Computed values

- methylated a-SiO2 (SiOCH model) with 2.8 Si-CH3 and 1.4 OH per nm², reaction pyrrole → NC4H4* + H* (by N-H scission, opening one of the surface's Si-O bonds), 1.45 nm² cell, gas at 10 Pa: transition-state theory on ωB97M-V//r2SCAN+rVV10 (remark: r2SCAN+rVV10 missed its lab check on sticking probabilities; one patch of a glass that a learned potential made; the slab may have a lower form; with estimated vibrations) log10(k/s⁻¹) from the adsorbed state at 250 °C -8.6